Computed values

1. ZnIrCrTi in No. 216, (1 1 0) face, 4.3 Å film: LDA (remark: doubtful: it includes the strain energy of another functional's geometry) surface energy 2.37 J/m²